Simulation summary

* Ag2SnCl6 (R-3), -3% biaxial strain in the (0001) plane: rev-vdW-DF2 mean electron mass 0.47 electron masses
* Cd₅HgS₃Te₃ (Cm), -1.6% biaxial strain in the (001) plane: HLE17 mean electron mass 0.14 electron masses
* Ca4SbBr5 (C2/m), -1.5% uniaxial strain along [010]: PBEsol mean electron mass 0.43 electron masses
* Mg2HgC3N6 (C2/m): r2SCAN (remark: doubtful) mean electron mass 1.08 electron masses
* alpha-ruthenocene (C₁₀H₁₀Ru), +3% shear strain between [100] and [001]: LAK mean electron mass 1.20 electron masses
* ordered CdS₀.₂₅Se₀.₅Te₀.₂₅ (P4̄m2), +1% uniaxial strain along [001]: PBEsol mean electron mass 0.05 electron masses
* ZrSSe (P6₃mc): r2SCAN+rVV10 mean electron mass 0.69 electron masses
* C10H14O4Pt (P-1), at 1.5 GPa: TASK mean electron mass 2.72 electron masses
* MgCdBeZnS₄ (I4̄): PBEsol mean electron mass 0.23 electron masses
* Ge3SiC4 (P-6m2), +1% uniaxial strain along [11-20]: HLE16 mean electron mass 0.54 electron masses
* cadmium(II) selenide (R3̄m), on the lattice of CdTe: rev-vdW-DF2 mean electron mass 0.08 electron masses [measured: unstrained CdSe (phase not stated): electron mass 0.13 m_e (4 K)]
* Tl₂BaPb₂Te₄ (C2/m): HLE17 (remark: doubtful) mean electron mass 0.34 electron masses
* C₄O₂Se₄ (P2₁/c), +0.75% biaxial strain in the (010) plane: rVV10 mean electron mass 1.78 electron masses
* ordered GaP₀.₆As₀.₄ (C2), -3% biaxial strain in the (010) plane, other dimensions held: rSCAN mean electron mass 0.30 electron masses
* Mg₇Se₆Te (R3m): WC mean electron mass 0.19 electron masses
* Sr₂TiPtO₆ (P4/mbm): r2SCAN mean electron mass 3.95 electron masses
* C₄H₆N₄O₃Se₂ (P1̄), -1.6% biaxial strain in the (100) plane: rVV10 mean electron mass 3.03 electron masses
* InAl3SbAs3 (P3m1), -2% biaxial strain in the (0001) plane: PBEsol mean electron mass 0.08 electron masses
* Ba₂Bi₂O₅ (P2₁/c), +0.75% uniaxial strain along [010]: LDA mean electron mass 0.56 electron masses
* C₆H₃F₃ (C2/c), at 2 GPa: r2SCAN+D3(BJ) mean electron mass 2.72 electron masses
* C₂₂H₁₂O₄ (P1̄): PBEsol+D3(BJ) mean electron mass 2.85 electron masses
* Li₃CrH₆ (C2/m): MS1 (remark: doubtful) mean electron mass 1.23 electron masses
* Cs₂GeCl₅Br (I4mm), +1.5% uniaxial strain along [001]: HSE06 mean electron mass 0.66 electron masses
* MgCdMn2Te4 (R3m): HSE12s (remark: not the ground state) mean electron mass 0.14 electron masses
* HfTi3O8 (Immm): r2SCAN+D3(BJ)-ATM (remark: doubtful) mean electron mass 1.09 electron masses
* Sb₄TeSe₃Cl₄ (P3m1), -2.4% biaxial strain in the (0001) plane: HSE06+D3 mean electron mass 0.24 electron masses
* Ag₂MoTe₄ (I4̄2m): LMBJ (remark: doubtful: the gap is so narrow that the bands may be inverted) mean electron mass 0.55 electron masses
* Rb3TaS4 (I-43m): r2SCAN mean electron mass 0.94 electron masses
* Sr2ZrTiO6 (Fm-3m): HSE06 mean electron mass 0.59 electron masses
* Bi2YS4I (C2/m): HLE17 mean electron mass 0.26 electron masses
* AgAu₂AsS₄ (Pmn2₁): r2SCAN mean electron mass 0.85 electron masses
* CsNa₂P (Pmmn): r2SCAN mean electron mass 0.17 electron masses